At the r²SCAN level, interstitial N<sub>2</sub> in low-density a-InGaZnO<sub>4</sub> (5.53 g/cm³) (net charge 0, intact N<sub>2</sub> molecule, not metal-bound at either N) (remark: a learned potential made the glass) shows a N–N bond length of 1.096 Å, a highest local vibrational mode frequency of the defect (harmonic, frozen host) of 2375 cm^-1 and a mean Bader atomic charge Q<sub>B</sub> of the specified N atoms of -0.04 e.
At the r²SCAN level, an interstitial N2 molecule in amorphous In-Ga-Zn oxide (In:Ga:Zn = 1:2:1) (charge 0, as an N2 molecule, with N bonded to no metal, and N bonded to Zn at 2.46 Å) (remark: a learned potential made the glass) shows a N–N bond length of 1.094 Å, a highest local vibrational mode frequency of the defect (harmonic, frozen host) of 2391 cm^-1 and a mean Bader atomic charge Q<sub>B</sub> of the specified N atoms of -0.03 e.
According to r²SCAN, the molecular N<sub>2</sub> interstitial defect in amorphous InGaO (In/Ga = 1/5) (net charge 0, intact N<sub>2</sub> molecule, not metal-bound at either N) (remark: a learned potential made the glass) has a N–N bond length of 1.096 Å, a highest local vibrational mode frequency of the defect (harmonic, frozen host) of 2374 cm^-1 and a mean Bader atomic charge Q<sub>B</sub> of the specified N atoms of -0.03 e.
According to r²SCAN, interstitial N<sub>2</sub> in a-InGaZnO with In:Ga:Zn = 1:3:2 (net charge 0, intact N<sub>2</sub> molecule, not metal-bound at either N) (remark: a learned potential made the glass) has a N–N bond length of 1.094 Å, a highest local vibrational mode frequency of the defect (harmonic, frozen host) of 2390 cm^-1 and a mean Bader atomic charge Q<sub>B</sub> of the specified N atoms of -0.04 e.
At the r²SCAN level, interstitial N<sub>2</sub> in a-InGaZnO with In:Ga:Zn = 2:1:1 (net charge 0, intact N<sub>2</sub> molecule, not metal-bound at either N) (remark: a learned potential made the glass) shows a N–N bond length of 1.096 Å, a highest local vibrational mode frequency of the defect (harmonic, frozen host) of 2365 cm^-1 and a mean Bader atomic charge Q<sub>B</sub> of the specified N atoms of -0.04 e.
According to r²SCAN, interstitial N<sub>2</sub> in a-InGaZnO with In:Ga:Zn = 3:1:1 (charge 0, as an N2 molecule, with N bonded to Zn at 2.47 Å, and N bonded to no metal) (remark: a learned potential made the glass) has a N–N bond length of 1.096 Å, a highest local vibrational mode frequency of the defect (harmonic, frozen host) of 2360 cm^-1 and a mean Bader atomic charge Q<sub>B</sub> of the specified N atoms of -0.06 e.
According to r²SCAN, the molecular N<sub>2</sub> interstitial defect in amorphous InGaO (In/Ga = 2/1) (net charge 0, intact N<sub>2</sub> molecule, not metal-bound at either N) (remark: a learned potential made the glass) has a N–N bond length of 1.095 Å, a highest local vibrational mode frequency of the defect (harmonic, frozen host) of 2374 cm^-1 and a mean Bader atomic charge Q<sub>B</sub> of the specified N atoms of -0.06 e.
At the r²SCAN level, the molecular N<sub>2</sub> interstitial defect in amorphous InZnO (In/Zn = 1/3) (charge 0, as an N2 molecule, with N bonded to Zn at 2.50 Å, and N bonded to no metal) (remark: a learned potential made the glass) shows a N–N bond length of 1.096 Å, a highest local vibrational mode frequency of the defect (harmonic, frozen host) of 2352 cm^-1 and a mean Bader atomic charge Q<sub>B</sub> of the specified N atoms of -0.07 e.